Calculated properties

VWTe4 (Cm, no. 8) / r2SCAN+rVV10 / N(E_F) including spin-orbit coupling 0.32 per eV per atom
Mg2SiO4 (Cmc2_1, no. 36), Va_O (q = 0) defect, 4a position, fractional coordinates 0, 0.25, 0.36, oxygen-rich environment / DFT (r2SCAN) / formation energy E_f 6.8 eV
9R perovskite BaSiO3, C_O defect, 9e Wyckoff site, (x, y, z) = (0.5, 0, 0) / r2SCAN with HSE06 band edges (remark: further charges may be stable) / no-phonon line energy for hole trapping by the defect in charge state -1 2.90 eV / lattice relaxation energy for hole capture by the -1 charge state 1.27 eV / avg. phonon energy (h⁺ capture at q = -1) 63 meV / lower bound on the Huang–Rhys factor S for hole capture in charge state -1 20.3 / classical barrier for nonradiative hole capture in charge state -1 0.52 eV / luminescence band maximum for radiative capture of a hole by the defect with charge -1 1.63 eV
C6H2PO2F5 (P2_1, no. 4), Va_O defect, 2a site (0.26, 0.17, 0.03), most favorable growth conditions for the defect / r2SCAN+rVV10 with HSE06 band edges / energy of defect formation with the Fermi level at the gap centre 1.59 eV
ordered Ga1.5Al0.5O3 (R-3, no. 148), (0001) slab, Ga-terminated, with 3 O and Al beneath, from the bulk band edges / hybrid DFT (HSE06) / electron affinity χ 2.3 eV
ordered In1.75Ga0.25O3 (C2/c, no. 15), Mg_Ga defect, growth conditions most conducive to defect formation / r2SCAN with HSE06 band edges (remark: further charges may be stable) / ΔE_f(q = +1) with the Fermi energy at the VBM 1.94 eV / ΔE_f(q = 0) with the Fermi energy at the VBM 1.94 eV / ΔE_f(q = -1) with the Fermi energy at the VBM 2.81 eV
calcium-ferrite-type CaGa2O4, Ca and Ga on each other's sites, charge: 0 / DFT (r2SCAN) (remark: ends as another defect, in which an exchanged atom lies far from the site that it was given) / swap energy ΔE_swap for two nearby atoms 2.60 eV
RbHgSbSe3 (P2_1/c, no. 14), (010) slab, terminated by Rb (out of RbSe), with half a plane of Hg, Se (out of RbSe) and 2 Se beneath / r2SCAN+rVV10 / surface formation energy 0.5 J/m^2
cubic perovskite CsCdF3, (100) slab, CdF2-terminated, with CsF beneath, from the bulk band edges / DFT (r2SCAN) / electron affinity χ 3.0 eV
C (Fd-3m, no. 227), diffusion of the As_C-Va_C complex, diamond-cubic, q=-1 / hybrid DFT (HSE06) (remark: r2SCAN's barrier changed by -0.77 eV from the smaller supercell to the larger, so it may not be converged in the cell's size) / 3D migration barrier 8.65 eV / energy of the highest saddle point for an impurity jump 8.65 eV
perovskite CaSnO3, Cl_O defect, Wyckoff 4c, x = 0.46, y = 0.25, z = 0.6, in the chemical potential limit that most favors the defect / r2SCAN with HSE06 band edges (remark: further charges may be stable) / energy of defect formation with the Fermi level at the gap centre 1.49 eV
baddeleyite (ZrO2), F_i–Mg_Zr center / hybrid DFT (HSE06) (remark: Mg_Zr–F_i can rearrange into a lower defect; F_i can rearrange into a lower defect) / E_bind (Fermi level in the middle of the gap, positive = bound) -0.05 eV / E_bind (Fermi level at the conduction band minimum, positive = bound) -0.05 eV
Sc4Sb3Se (Cmmm, no. 65), (110) slab, terminated by half a plane of SbSe, with 2 Sc beneath / DFT (r2SCAN) / surface formation energy 1.2 J/m^2
Ag2CdSiSe4 (I-42m, no. 121), In_Cd defect, growth conditions most conducive to defect formation / r2SCAN+rVV10 with HSE06 band edges (remark: further charges may be stable) / energy of defect formation with the Fermi level at the gap centre 0.39 eV
Zn2TeSe (P3m1), (11-20) surface, ending in Zn2TeSe over Zn2TeSe, from the bulk band edges / hybrid DFT (HSE06) / valence band maximum below the vacuum level 5.5 eV
PdGeO4 (C2/m, no. 12), Va_O defect, chemical potentials from equilibrium with the compound's decomposition products, position 4i, (x, y, z) = (0.11, 0, 0.38) / r2SCAN+rVV10 with HSE06 band edges (remark: further charges may be stable) / ΔE_f(q = +2) with the Fermi energy at the VBM -0.01 eV / ΔE_f(q = +1) with the Fermi energy at the VBM 0.58 eV / ΔE_f(q = 0) with the Fermi energy at the VBM 2.50 eV
NiRuF6 (R-3, no. 148), (0001) slab, terminated by half a plane of Ni, with 3 F beneath / r2SCAN+U / outward displacement of the outermost Ni atoms relative to the slab centre -2.17 Å
Ta2NbSe2S4 (Cm) / r2SCAN+rVV10 / energy per unit area required to peel a layer from the bulk 21.5 meV Å⁻² / energy of exfoliation 71 meV atom⁻¹ / exfoliation energy relative to a lower-energy bulk stacking 22.1 meV Å⁻²
SrZrSi2O7 (P21/c), (100) surface, ending in O over O and Si, from the bulk band edges / hybrid DFT (HSE06) / electron affinity χ 1.9 eV
CaAlO(BO3) (Ccc2, no. 37), Li_Ca defect / r2SCAN with HSE06 band edges (remark: further charges may be stable) / zero-phonon line for electron capture in charge state 0 4.39 eV / lattice reorganization energy λ (e⁻ capture, initial q = 0) 1.48 eV / average phonon energy for electron capture in charge state 0 92 meV / Huang–Rhys factor (lower bound) for electron capture in the 0 charge state 16.1 / classical CC-diagram barrier to nonradiative electron trapping by a defect of charge 0 1.43 eV / peak photon energy emitted if electron capture by the 0 charge state is radiative 2.91 eV
PtOF2 (Pca2_1, no. 29), H_i defect / DD-RSH-CAM / ε(1+/0) − E_v 2.61 eV / donor ionization energy (1+/0) 1.00 eV
ScFeSi (Pnma), (101) surface, ending in ScSi over Sc / DFT (r2SCAN) / outward displacement of the outermost Sc atoms relative to the slab centre -0.07 Å / outward displacement of the outermost Si atoms relative to the slab centre -0.11 Å
UV2Al20 (Fd-3m), (100) surface, ending in U (out of UAl4) over 4 Al / DFT (r2SCAN) / electron work function 3.7 eV
Ca2Al2O5 (Fmmm, no. 69), Li_Ca defect, growth conditions most conducive to defect formation / r2SCAN with HSE06 band edges (remark: further charges may be stable) / ΔE_f(q = 0) with the Fermi energy at the VBM 1.66 eV / ΔE_f(q = -1) with the Fermi energy at the VBM 2.72 eV